[r²SCAN] TaW3B4 in Cm: mean distance from W to its 7 nearest neighbours = 2.370 Å, mean distance from Ta to its 7 nearest neighbours = 2.383 Å
[GGA-PBEsol] Cr3W3B8 in P-1: mean distance from W to its 7 nearest neighbours = 2.281 Å